First-principles data

Compound; Functional; Remark; Result
one Na atom on substrate-free monolayer 1H-WS2 with one vacant W site; HSE06+rVV10 on r2SCAN+rVV10 geometries; "not checked against measurements; leaving the opening costs more"; barrier to cross the sheet from its landing position 0.97 eV
single Cr atom on freestanding graphene containing a C monovacancy at 6% biaxial tension; r2SCAN+rVV10; "not checked against measurements; leaving the opening costs more"; barrier to cross the sheet from its landing position 1.08 eV
single Ca atom on freestanding monolayer h-BN with a tetravacancy (one B and its three nearest neighbours missing); rev-vdW-DF2 on r2SCAN+rVV10 geometries; "not checked against measurements; leaving the opening costs more"; barrier to cross the sheet from its landing position 0.42 eV
one Mn atom on free-standing pristine monolayer 1T-TiS2; RPBE on r2SCAN+rVV10 geometries; not checked against measurements; barrier to cross the sheet from its landing position 2.02 eV
lone yttrium atom on a free-standing one-layer 1H-NbS2 membrane with one vacant S column (two S atoms missing); r2SCAN+rVV10 on rev-vdW-DF2 geometries; "not checked against measurements; noisy, as this method makes the sheet falsely magnetic"; barrier to cross the sheet from its landing position 2.11 eV
one Li atom on free-standing graphene with a trivacancy; HSE06+rVV10 on r2SCAN+rVV10 geometries; "not checked against measurements; leaving the opening costs more"; barrier to cross the sheet from its landing position 0.33 eV
one V atom on a perfect, vacancy-free 1T-TiS2 ML sheet (freestanding); HSE06+rVV10 on r2SCAN+rVV10 geometries; not checked against measurements; barrier to cross the sheet from its landing position 2.10 eV
one Pd atom on a perfect, vacancy-free 1T-HfS2 ML sheet (freestanding); rev-vdW-DF2 on r2SCAN+rVV10 geometries; "not checked against measurements; may not be converged"; barrier to cross the sheet from its landing position 2.61 eV
one Cu atom on free-standing graphene with a six-atom hole (one ring) whose 6 rim atoms are replaced by O; HSE06+rVV10 on r2SCAN+rVV10 geometries; not checked against measurements; barrier to cross the sheet from its landing position 0.26 eV
single Ir adatom on a defect-free, free-standing h-BN monolayer; HSE06+rVV10 on r2SCAN+rVV10 geometries; "not checked against measurements; assumes that the spin changes freely"; barrier to cross the sheet from its landing position 6.25 eV
Li adatom on a free-standing 1H-WS2 monolayer with two neighbouring V_S2 column vacancies, top and bottom S missing in each; HSE06+rVV10 on r2SCAN+rVV10 geometries; "not checked against measurements; the top is a crossing of two electronic states"; barrier to cross the sheet from its landing position 3.12 eV
one ruthenium atom on free-standing graphene with a six-atom hole (one ring) whose 6 rim atoms are replaced by nitrogen; r2SCAN+rVV10; "not checked against measurements; the atom falls into the opening, which then holds it; leaving the opening costs more"; barrier to cross the sheet from its landing position 0.00 eV
lone bismuth adatom on suspended monolayer graphene with a single C vacancy whose 3 bordering atoms are all nitrogen substitutionals; r2SCAN+rVV10; "not checked against measurements; assumes that the spin changes freely"; barrier to cross the sheet from its landing position 5.64 eV
one W atom on free-standing pristine monolayer h-BN; r2SCAN+rVV10; "not checked against measurements; assumes that the spin changes freely"; barrier to cross the sheet from its landing position 4.38 eV
Hf adatom on a free-standing 1T-ZrS2 monolayer containing a single top-layer S vacancy; r2SCAN+rVV10; "not checked against measurements; may not be converged; a trap on the path costs more to leave; assumes that the spin changes freely"; "top-to-bottom penetration barrier (Eb) from the as-landed adsorbed state 1.30 eV; ΔE‡ for upward passage through the sheet, relative to the landing site on the lower face 1.99 eV"
one Pt atom on free-standing graphene with a six-atom hole (one ring) whose 6 rim atoms are replaced by N; r2SCAN+rVV10; "not checked against measurements; the atom falls into the opening, which then holds it; leaving the opening costs more"; barrier to cross the sheet from its landing position 0.00 eV
lone gold atom on a free-standing one-layer 1H-TaS2 membrane with one vacant S column (two S atoms missing); rev-vdW-DF2; "not checked against measurements; leaving the opening costs more"; barrier to cross the sheet from its landing position 1.13 eV
lone chromium atom on a free-standing one-layer 1H-MoSe2 membrane with one vacant Se column (two Se atoms missing); HSE06+rVV10 on r2SCAN+rVV10 geometries; "not checked against measurements; assumes that the spin changes freely"; barrier to cross the sheet from its landing position 3.00 eV
one Ag atom on a perfect, vacancy-free 1T-HfSe2 ML sheet (freestanding); HSE06+rVV10 on r2SCAN+rVV10 geometries; "not checked against measurements; may not be converged"; barrier to cross the sheet from its landing position 2.68 eV
one W atom on free-standing pristine monolayer 1H-MoTe2; r2SCAN+rVV10; "not checked against measurements; a trap on the path costs more to leave; assumes that the spin changes freely"; barrier to cross the sheet from its landing position 0.37 eV
one Se atom on free-standing monovacancy (V_C) graphene; r2SCAN+rVV10; "r2SCAN+rVV10 missed the one such barrier measured; only between two bound sites, not for getting free"; Ea for sheet penetration from the landing site 3.98 eV
Mo adatom on free-standing graphene with a divacancy having 4 edge C atoms substituted by N; rev-vdW-DF2 on r2SCAN+rVV10 geometries; "not checked against measurements; leaving the opening costs more"; barrier to cross the sheet from its landing position 0.49 eV
Ni/1H-MoTe2 monolayer with one upper-face Te monovacancy (one Ni atom, no substrate); rev-vdW-DF2 on r2SCAN+rVV10 geometries; not checked against measurements; "top-to-bottom penetration barrier (Eb) from the as-landed adsorbed state 0.88 eV; ΔE‡ for upward passage through the sheet, relative to the landing site on the lower face 0.16 eV"
one W atom on free-standing monolayer 1H-NbS2 with one S vacancy in the upper face; RPBE on rev-vdW-DF2 geometries; "not checked against measurements; a trap on the path costs more to leave; from below, a trap on the path costs more to leave"; "top-to-bottom penetration barrier (Eb) from the as-landed adsorbed state 1.01 eV; ΔE‡ for upward passage through the sheet, relative to the landing site on the lower face 1.08 eV"